compound & symmetry & system & functional & remark & result \\
\hline
PbCd$_4$SeTe$_4$ & I4/mmm & - & PET-MAD-S 1.6 (machine-learned potential) & without LO-TO splitting & highest zone-center phonon 124 cm-1 \\
NiAs-type aluminum phosphide & P6$_3$/mmc & P = 4 GPa & DFT (r2SCAN) & - & change in volume -3.227 % \\
tin telluride & Pnma & P = 2 GPa & rev-vdW-DF2 & - & density of states within about 0.2 eV of the Fermi level 0.060 states/eV per atom \\
Sn$_3$PbO$_8$ & Pm & - & SevenNet-0 (machine-learned potential) & - & transverse speed of sound in a polycrystal 2.405 km/s; elastic Debye temperature 343.8 K \\
Ca$_2$Cd$_3$Se$_4$Te & Cm & uniaxial strain ∥ [100]: +2.25% & DFT (r2SCAN) & - & lowest optical phonon at the zone centre (negative if imaginary) 33.84 cm⁻¹ \\
GaAl$_3$N$_2$P$_2$ & P3m1 & - & PET-OMat-S (machine-learned potential) & - & shear modulus (Hill average) 51.91 GPa; Young's modulus (Hill average) 133.6 GPa; elastic constant C11 163.0 GPa; elastic constant C12 58.07 GPa; elastic constant C13 71.72 GPa; elastic constant C33 225.6 GPa \\
AgMg$_2$Ga & R3m & - & DFT (r2SCAN) & - & volume 18.8 Å³/atom \\
HfCuRhIn & F-43m & - & SevenNet-0 (machine-learned potential) & without LO-TO splitting & highest zone-center phonon 155 cm-1 \\
cesium nitrite & Amm2 & - & HSEsol & - & calculated band gap 4.22 eV \\
Sc$_3$Pd$_2$Ga$_3$Si & P-62m & - & DFT (PBEsol) & - & density 6.367 g/cm³; mean distance to the nearest neighbour 2.655 Å; lattice constant a 7.078 Å; lattice constant c 3.516 Å; mean distance from the Ga site to its 4 nearest neighbours 2.605 Å \\
TaHf$_2$AlB$_8$ & P6/mmm & - & DFT (r2SCAN) & - & formation energy -0.69 eV/atom \\
Sr$_2$Ag$_2$PAs & P-6m2 & P = 1 GPa & hybrid DFT (HSE06) & - & change in volume -1.812 % \\
lanthanum platinum bismuthide & F-43m & fixed ScPtBi cell & SCAN & - & calculated band gap 0.50 eV \\
RbKSe$_5$ & Cm & - & DFT (PBEsol) & - & lattice constant a 10.53 Å; lattice constant b 8.388 Å; lattice constant c 5.144 Å; density 4.283 g/cm³; mean distance to the nearest neighbour 2.709 Å; β of the conventional cell 117.5 ° \\
In4Sb3N & P-43m & - & HISS & - & calculated band gap 0.00 eV \\
SrThCl$_6$ & R-3 & strained +0.75% in shear between [11-20] and [0001] & MS0 & - & energy relative to the unstrained cell 0.062 meV/atom; shear stress 0.082 GPa \\